Computed values

Er5Mg24 (I-43m), (100) surface, ending in 2 Mg over Er
functional: r²SCAN
work function: 3.06 eV